DFT results

At the a learned potential, at 300 K with vibrations, on a structure that the potential relaxed and DFT didn't level, NiSrCs2F6 (space group Fm-3m, cubic) shows a finite-temperature volume V at 300 K (MLIP, vibrations included) of 17.51 Å³/atom.

According to a learned potential, at 300 K with vibrations, on a structure that the potential relaxed and DFT didn't, Ti4Fe3Ga (space group Im-3m) has a finite-temperature volume V at 300 K (MLIP, vibrations included) of 13.86 Å³/atom.

At the a learned potential, at 300 K with vibrations, on a structure that the potential relaxed and DFT didn't level, PON (space group I41/a, tetragonal) shows a finite-temperature volume V at 300 K (MLIP, vibrations included) of 15.36 Å³/atom.